Simulation summary

ωB97M-V//ωB97X-D3(BJ) run on gaseous RuBr, name: ruthenium monobromide finished: Ru 4d share of the orbital emptied by vertical ionization = 88 %, Br 4p share of the orbital emptied by vertical ionization = 11 %, root-mean-square radius of the orbital emptied by vertical ionization = 1.3 Å
ωB97M-V//ωB97X-D3(BJ) run on gaseous Ru(allyl)2(cod), name: bis(allyl)(1,5-cyclooctadiene)ruthenium finished: Ru 4d share of the orbital emptied by vertical ionization = 48 %, C 2p share of the orbital emptied by vertical ionization = 44 %, H 1s share of the orbital emptied by vertical ionization = 5 %, root-mean-square radius of the orbital emptied by vertical ionization = 1.9 Å
ωB97M-V//ωB97X-D3(BJ) run on gaseous RuCpMe(CO), name: carbonyl(cyclopentadienyl)(methyl)ruthenium finished: Ru 4d share of the orbital emptied by vertical ionization = 80 %, C 2p share of the orbital emptied by vertical ionization = 11 %, root-mean-square radius of the orbital emptied by vertical ionization = 1.4 Å
ωB97M-V//ωB97X-D3(BJ) run on gaseous RuH(PF3)4, name: hydridotetrakis(trifluorophosphine)ruthenium finished: Ru 4d share of the orbital emptied by vertical ionization = 39 %, P 3p share of the orbital emptied by vertical ionization = 24 %, P 3s share of the orbital emptied by vertical ionization = 14 %, F 2p share of the orbital emptied by vertical ionization = 9 %, share of the orbital emptied by vertical ionization that lies outside the free atoms' occupied shells = 9 %, root-mean-square radius of the orbital emptied by vertical ionization = 1.8 Å
ωB97M-V//ωB97X-D3(BJ) run on gaseous Ru(MeCp)(dmpd), name: (2,4-dimethylpentadienyl)(methylcyclopentadienyl)ruthenium finished: Ru 4d share of the orbital emptied by vertical ionization = 79 %, C 2p share of the orbital emptied by vertical ionization = 16 %, root-mean-square radius of the orbital emptied by vertical ionization = 1.4 Å
ωB97M-V//ωB97X-D3(BJ) run on gaseous Ru(CO)2(PMe3), name: dicarbonyl(trimethylphosphine)ruthenium finished: Ru 4d share of the orbital emptied by vertical ionization = 80 %, Ru 5s share of the orbital emptied by vertical ionization = 16 %, root-mean-square radius of the orbital emptied by vertical ionization = 1.3 Å
ωB97M-V//ωB97X-D3(BJ) run on gaseous RuClBr2, name: dibromochlororuthenium finished: Ru 4d share of the orbital emptied by vertical ionization = 82 %, Ru 5s share of the orbital emptied by vertical ionization = 9 %, Br 4p share of the orbital emptied by vertical ionization = 6 %, root-mean-square radius of the orbital emptied by vertical ionization = 1.2 Å
ωB97M-V//ωB97X-D3(BJ) run on gaseous RuMe(CO), name: carbonyl(methyl)ruthenium finished: Ru 4d share of the orbital emptied by vertical ionization = 96 %, root-mean-square radius of the orbital emptied by vertical ionization = 1.1 Å
ωB97M-V//ωB97X-D3(BJ) run on gaseous RuH2, name: ruthenium dihydride finished: Ru 4d share of the orbital emptied by vertical ionization = 100 %, root-mean-square radius of the orbital emptied by vertical ionization = 1.0 Å
ωB97M-V//ωB97X-D3(BJ) run on gaseous RuS, name: ruthenium monosulfide finished: Ru 4d share of the orbital emptied by vertical ionization = 100 %, root-mean-square radius of the orbital emptied by vertical ionization = 1.0 Å